DFT-PBEsol predicts that CaKP (space group P4/nmm, No. 129) has a lowest optical phonon at the zone centre (negative if imaginary) of 52.07 cm⁻¹, a mean electronic relative permittivity of 5.537 and a long-wavelength refractive index (mean over directions) of 2.353. DFT-r2SCAN gives Zr3ScO (space group Pm-3m, No. 221) (remark: without LO-TO splitting) a highest zone-center phonon of 444 cm-1. SevenNet-l3i5 (machine-learned potential) gives ordered Ti0.8Zr0.2 (space group I4/m, No. 87) (remark: doubtful: it relaxed to a cell whose proportions differ from the given one's by over 8%) a formation energy of 0.01 eV/atom. DFT (LDA) predicts that ZnHgMg2TeSe3 (space group Pmm2, No. 25) has a volume of 26.4 Å³/atom.